Computed values

gas-phase reaction Zn(C2H5)(hfac) → Zn(hfac) + C2H5, hfac: hexafluoroacetylacetonate; a collision-limit estimate on ωB97M(2)//PBE0-D3(BJ) with Lindemann falloff (remark: not checked against measurements); log10 of the upper limit to the rate constant in s⁻¹ at 300 °C in 100 Pa of N2 -6.7
amorphous indium gallium zinc oxide with an atomic ratio of In:Ga:Zn = 1:3:2, O atom (neighbours Ga at 1.85 Å (which has 3 O), Zn at 2.01 Å (4 O), In at 2.05 Å (4 O); 2.82 Å from the defect) at an O vacancy holding one H (charge 0; as H on metal; the missing O was bonded to 2 Ga and 1 Zn; nearest metals Ga at 1.7 Å, Zn at 2.0 Å, Ga at 2.8 Å, Ga at 3.3 Å and Ga at 3.3 Å); r²SCAN (remark: not checked against measurements; a learned potential made the glass; it may ionize in a larger cell; this form is never the stable one in HSE06); A_iso(¹⁷O) -68.0 MHz; ¹⁷O HFC tensor principal value of least magnitude -46.0 MHz; intermediate-magnitude ¹⁷O A-tensor principal component -47.0 MHz; principal value of A(¹⁷O) with the largest magnitude -111 MHz
H/Si0.5Ge0.5(100)-(2×1) at a coverage of one H on each dimer atom, etch step (*Si)Si(OH)3 + H2O(g) + H2O(g) → *SiH + H2O(g) + Si(OH)4(g) (H2O breaking the last Si-Si back bond, with a second H2O as the proton's relay; once the site has reacted with 2 H2O), before its 2.36 Å bond breaks, the reacting Si has bonded neighbors O at 1.63, 1.64, 1.65 Å and Si at 2.36 Å, simulation cell area 1.22 nm²; HSE06-D3(BJ)//r²SCAN+rVV10 with a CCSD(T) cluster correction (remark: not checked against measurements; one random arrangement of the alloy); pre-reaction coadsorption energy of the two molecules (negative values indicate binding) -0.87 eV
MgO (Fm-3m), vacancy of O next to a vacancy of O, in its lowest form at each charge; DD-r²SCAN (remark: not checked against measurements); lowest eigenvalue of the elastic dipole tensor in charge state 0 (positive for lattice expansion) 4.3 eV; second-largest principal component of the elastic dipole tensor for charge state 0 (positive if the defect expands the lattice) 4.5 eV; largest eigenvalue of the defect force-dipole tensor at charge 0 (positive when the defect expands the lattice) 4.7 eV
amorphous gallium-zinc oxide (2:1 Ga:Zn), O atom (bonded to 2 Ga and 1 Zn; 2.88 Å from the defect) at an O vacancy (charge 0; the missing O was bonded to 3 Ga; nearest metals Ga at 1.4 Å, Ga at 1.6 Å, Ga at 2.3 Å, Zn at 3.2 Å and Ga at 3.3 Å); LAK on r²SCAN geometries (remark: such values missed their lab check; a learned potential made the glass); ¹⁷O QCC (C_Q) 5.01 MHz
amorphous InGaZnO4, O atom (bonded to 1 In and 2 Ga; 2.64 Å from the defect) at interstitial H (charge -1; as H on metal; nearest metals Zn at 1.6 Å, Zn at 1.7 Å, Ga at 2.5 Å, Ga at 2.8 Å and In at 3.5 Å); LAK on r²SCAN geometries (remark: such values missed their lab check; a learned potential made the glass; usually not the lowest form at this charge; includes a lasting rearrangement of the glass); ¹⁷O QCC (C_Q) 5.33 MHz
wurtzite Al0.67Sc0.33N(0001) thin-film capacitor with its top and bottom Cu(111) electrodes shorted together, 8 cation layers, ordered zigzag chains of the minority cation, mismatch taken up by straining the fcc Cu, abrupt interfaces, no domain walls; PBEsol with a finer k-mesh on r²SCAN+rVV10 geometries (remark: the same calculation in r2SCAN+rVV10 missed its lab check; includes any change in the interface's bonding); switching-induced shift of the electron injection barrier (P away from minus toward the electrode) 0.24 eV
Ir, B_i migration, path: the lowest for long-range travel; GGA-PBEsol; diffusion energy barrier 2.44 eV
a-SiO2 with an OH site density of 4.1 sites/nm², reaction [C8H11O2Si]* + Ru(tmm)(CO)3 → [C8H11O2Si]Ru(tmm)(CO)2* + CO (Ru(tmm)(CO)3 = tricarbonyl(trimethylenemethane)ruthenium) at a full inhibitor layer of trimethoxy(phenyl)silane (bound by SiPh(OMe)3 + H* → SiC8H11O2* + CH4O; 2.1 per nm²), slab cell with a surface area of 1.45 nm²; HSE06-D3(BJ)//r²SCAN+rVV10 (remark: not checked against measurements; one patch of a glass that a learned potential made; the slab has a lower form); reaction energy to the adsorbed products, relative to the separated reactants 0.95 eV; ΔE_rxn (separated reactants → separated products) 1.10 eV
gaseous AsH2(OtBu), name: (tert-butoxy)arsine; binary-encounter-Bethe (BEB) theory on Hartree-Fock orbitals with an ωB97M-V threshold (remark: not checked against measurements); electron-impact ionisation rate coefficient for Maxwellian electrons at kT = 2 eV 3.1e-16 m³/s; electron-impact ionisation rate coefficient for Maxwellian electrons at kT = 3 eV 2.7e-15 m³/s; electron-impact ionisation rate coefficient for Maxwellian electrons at kT = 5 eV 1.9e-14 m³/s; electron-impact ionisation rate coefficient for Maxwellian electrons at kT = 10 eV 1e-13 m³/s
one Fe atom on free-standing monolayer 1H-TaS2 with one S vacancy in the upper face; rev-vdW-DF2 (remark: the same calculation in r2SCAN+rVV10 missed its lab check); maximum binding energy over all sites, relative to the free atom (positive = bound) 4.06 eV; ETS (through-sheet penetration, free atom = 0) -2.29 eV; energy change on moving one Fe atom from the bulk to its most stable site 0.97 eV; saddle-point energy for Fe permeation through the sheet, relative to bulk Fe 2.74 eV; relative energy of the deepest site (zero: adatom on pristine sheet) 0.27 eV; transition-state energy for passing through the sheet, relative to an adatom on the pristine sheet 2.04 eV
polar orthorhombic (Pca21) Hf0.5Zr0.5O2 with Sc on 6.25% of the cation sites and compensating vacancies on 1.56% of the O sites, (001) film at -2% biaxial strain, one quasi-random Hf15Zr15Sc2O63 cell, single domain, axis 1 the long one and 3 along the polarization as counted from fluorite; r²SCAN (remark: not checked against measurements; functionals disagree widely); e33 piezoelectric coefficient -0.52 C/m2